Computed values

formula  symmetry  system  theory  remark  result
interstitial La atom in organosilicate glass (SiCOH) with one methyl per three Si atoms  -  charge +2 e, most stable site in each amorphous cell, cell-averaged  DFT (r2SCAN)  this method missed its lab check; the glass is a bond-switching model  nearest-neighbor distance of La 2.26 Å
interstitially incorporated La in amorphous SiO<sub>2</sub>  -  charge +3 e, most stable site in each amorphous cell, cell-averaged  DFT (r2SCAN)  this method missed its lab check; a learned potential made the glass  nearest-neighbor distance of La 2.40 Å
single La interstitial in H-free a-SiOC containing 9% C  -  charge 0 e, most stable site in each amorphous cell, cell-averaged  DFT (r2SCAN)  this method missed its lab check; the glass is a bond-switching model  nearest-neighbor distance of La 2.21 Å
an extra La atom in amorphous Si3N4  -  charge +1, mean over cells' lowest sites  DFT (r2SCAN)  this method missed its lab check; a learned potential made the glass; the guest binds to a flaw of the glass in some cells  nearest-neighbor distance of La 2.42 Å
Al (aluminum)  No. 225  lanthanum on the aluminum sublattice at the γ<sub>us</sub> configuration for (111) slip by 1/6[11-2]  DFT (r2SCAN)  -  distance between lanthanum and its closest atom, for La on the site nearest the fault plane 2.952 Å; nearest-neighbor distance of La far from the fault 2.973 Å; defect relaxation volume away from the fault, in the bulk-like region 26.8 Å³
an extra La atom in amorphous Si2N2O  -  charge +2, mean over cells' lowest sites  DFT (r2SCAN)  this method missed its lab check; a learned potential made the glass; charge or spin leaves the guest in some cells; the guest binds to a flaw of the glass in some cells  nearest-neighbor distance of La 2.25 Å
an extra La atom in amorphous TiO2  -  charge +3, mean over cells' lowest sites  DFT (r2SCAN)  this method missed its lab check; a learned potential made the glass  nearest-neighbor distance of La 2.36 Å
interstitial La impurity in hydrogenated silicon nitride dielectric (amorphous SiN:H, [H] = 20 at.%)  -  charge +2 e, most stable site in each amorphous cell, cell-averaged  DFT (r2SCAN)  this method missed its lab check; the glass is a bond-switching model; charge or spin leaves the guest in some cells; the guest binds to a flaw of the glass in some cells  nearest-neighbor distance of La 2.39 Å